First-principles data

formula; symmetry; method; remark; result
AgBSeS; #9; DFT-HSE06; doubtful: it relaxed to a cell whose proportions differ from the given one's by over 8%; directional harmonic mean hole mass ⟨1/mh*⟩⁻¹ 0.965 m₀
PtNaO6I; #149; DFT-PBEsol; -; "directional harmonic mean hole mass ⟨1/mh*⟩⁻¹ 2.936 m₀; G_VRH 32.22 GPa; Hill-averaged Young's modulus 82.37 GPa; elastic tensor component C11 209.6 GPa; elastic tensor component C12 99.96 GPa"
ordered Ga0.2Al0.8P; #119; DFT-PBEsol; -; "directional harmonic mean hole mass ⟨1/mh*⟩⁻¹ 0.318 m₀; G_VRH 46.97 GPa; Hill-averaged Young's modulus 119.3 GPa; elastic tensor component C11 158.4 GPa; elastic tensor component C12 36.14 GPa"
Be4Se3O; P-43m; DFT-PBEsol; -; "directional harmonic mean hole mass ⟨1/mh*⟩⁻¹ 0.459 m₀; G_VRH 65.81 GPa; Hill-averaged Young's modulus 161.2 GPa; largest normal-mode wavenumber at the simulation cell's Brillouin-zone center 645.4 cm^-1; ΔE_mix vs. F-43m BeSe and F-43m BeO 250.9 meV/atom; Poisson's ratio (Hill) 0.225"
KNa2RbAg2Bi2; Pm; DFT-PBEsol; -; "directional harmonic mean hole mass ⟨1/mh*⟩⁻¹ 0.573 m₀; G_VRH 7.04 GPa; Hill-averaged Young's modulus 18.84 GPa; largest normal-mode wavenumber at the simulation cell's Brillouin-zone center 174.0 cm^-1; Poisson's ratio (Hill) 0.338; speed of sound (longitudinal, polycrystalline) 2.351 km/s"
Na4HCl2Br; P2/m; DFT-PBEsol; -; "directional harmonic mean hole mass ⟨1/mh*⟩⁻¹ 1.863 m₀; G_VRH 13.31 GPa; Hill-averaged Young's modulus 33.49 GPa; Poisson's ratio (Hill) 0.258; speed of sound (longitudinal, polycrystalline) 4.181 km/s"
AgBO2; #122; TASK; doubtful; directional harmonic mean hole mass ⟨1/mh*⟩⁻¹ 2.295 m₀
AlPOS3; #1; DFT (LDA); doubtful; directional harmonic mean hole mass ⟨1/mh*⟩⁻¹ 1.252 m₀
Pb5SSe3Te; R3m; DFT-r2SCAN; doubtful; directional harmonic mean hole mass ⟨1/mh*⟩⁻¹ 0.140 m₀
PtPdNa2P2S8; #69; r2SCAN+D3(BJ)-ATM; -; "directional harmonic mean hole mass ⟨1/mh*⟩⁻¹ 1.433 m₀; largest normal-mode wavenumber at the simulation cell's Brillouin-zone center 580.6 cm^-1; ΔE_mix vs. I4/mcm NaPdPS4 and I4/mcm NaPtPS4 -0.330 meV/atom"
B2NP; #122; GFN1-xTB (tight binding); -; "directional harmonic mean hole mass ⟨1/mh*⟩⁻¹ 1.412 m₀; G_VRH 205.2 GPa; Hill-averaged Young's modulus 480.5 GPa; elastic tensor component C11 462.4 GPa; elastic tensor component C12 133.1 GPa"
Ga2Pb3O6; #139; mBJ; -; directional harmonic mean hole mass ⟨1/mh*⟩⁻¹ 0.934 m₀
MgCd2ZnTe4; I-4; MS-B86bl; -; directional harmonic mean hole mass ⟨1/mh*⟩⁻¹ 0.256 m₀
LuSr2SbO6; #12; DFT-PBEsol; doubtful: two programs disagree under PBEsol; directional harmonic mean hole mass ⟨1/mh*⟩⁻¹ 1.382 m₀
Na4AgF4Br; Cm; DFT-HSE06; doubtful; directional harmonic mean hole mass ⟨1/mh*⟩⁻¹ 2.664 m₀
ordered In0.75Ga0.25SbSe; #8; rVV10; -; "directional harmonic mean hole mass ⟨1/mh*⟩⁻¹ 0.837 m₀; G_VRH 9.89 GPa; Hill-averaged Young's modulus 25.86 GPa; largest normal-mode wavenumber at the simulation cell's Brillouin-zone center 218.8 cm^-1; ΔE_mix vs. Pm InSbSe and Pm GaSbSe 5.346 meV/atom; Poisson's ratio (Hill) 0.308"
ordered PbS0.75Se0.25; #160; DFT-PBEsol; -; "directional harmonic mean hole mass ⟨1/mh*⟩⁻¹ 0.581 m₀; elastic tensor component C11 62.09 GPa; elastic tensor component C12 55.77 GPa; elastic tensor component C13 6.79 GPa; elastic tensor component C33 22.03 GPa; elastic tensor component C44 13.89 GPa"
Mo2WSSe5; #8; r2SCAN+rVV10+SOC; -; directional harmonic mean hole mass ⟨1/mh*⟩⁻¹ 0.844 m₀
ordered In0.25Al0.5Ga0.25As0.25Sb0.75; #6; r2SCAN+D3(BJ); -; "directional harmonic mean hole mass ⟨1/mh*⟩⁻¹ 0.138 m₀; ΔE_mix vs. Pm InAl3AsSb3 and Pm InGa3AsSb3 -9.562 meV/atom"
AlTlPAs; #9; DFT-PBEsol; -; "directional harmonic mean hole mass ⟨1/mh*⟩⁻¹ 0.089 m₀; G_VRH 32.47 GPa; Hill-averaged Young's modulus 83.32 GPa; Poisson's ratio (Hill) 0.283; speed of sound (longitudinal, polycrystalline) 4.349 km/s"
GaB4P4Sb; #82; DFT-r2SCAN; -; directional harmonic mean hole mass ⟨1/mh*⟩⁻¹ 0.331 m₀
SnAg2BeS4; #82; AK13; -; directional harmonic mean hole mass ⟨1/mh*⟩⁻¹ 1.216 m₀
ScAuFr2Br2Cl4; #139; DFT-PBEsol; -; directional harmonic mean hole mass ⟨1/mh*⟩⁻¹ 0.760 m₀
ZnCaAsI; #166; r2SCAN+D3(BJ); -; directional harmonic mean hole mass ⟨1/mh*⟩⁻¹ 0.319 m₀
In2CaSe4; #97; DFT-r2SCAN; -; directional harmonic mean hole mass ⟨1/mh*⟩⁻¹ 0.643 m₀
LiSrAs; P-6m2; PBEsol+D3; doubtful; directional harmonic mean hole mass ⟨1/mh*⟩⁻¹ 0.502 m₀
CdSr2BaTe4; #65; MN15-L; -; directional harmonic mean hole mass ⟨1/mh*⟩⁻¹ 0.423 m₀
Nb2NiO6; #12; DFT-r2SCAN; doubtful; directional harmonic mean hole mass ⟨1/mh*⟩⁻¹ 1.385 m₀
Sc3Ag2LiO6; #12; AM05; doubtful; directional harmonic mean hole mass ⟨1/mh*⟩⁻¹ 2.485 m₀
Fr2Li3I4Br; C2/m; SOGGA; -; "directional harmonic mean hole mass ⟨1/mh*⟩⁻¹ 0.937 m₀; ΔE_mix vs. C2/m Fr2Li3I5 and C2/m Fr2Li3Br5 -6.941 meV/atom"
HfNa2TeO6; #148; TASK; -; directional harmonic mean hole mass ⟨1/mh*⟩⁻¹ 2.663 m₀
InCuSiO4; #74; DFT-r2SCAN; -; directional harmonic mean hole mass ⟨1/mh*⟩⁻¹ 1.236 m₀